The (100) surface plane of sodium aluminum iodide (NaAlI$_4$) in I$\bar{4}$, no. 82 (7.1 Å slab) was studied in HSE06, where its mean NN distance equals 2.632 Å, its height difference between the highest and lowest nuclei in the film equals 6.455 Å and its shortest interatomic distance equals 2.533 Å.
A neutral vacancy on the sulfur sublattice (site 5 of 5) in Cd$_2$Zn$_6$S$_5$Se$_3$ in P3m1, no. 156 (48-atom supercell, referenced to the pure elements) was studied in r²SCAN+SOC (remark: doubtful: it includes the strain energy of another functional's geometry), where its formation energy E$_f$ equals 4.03 eV.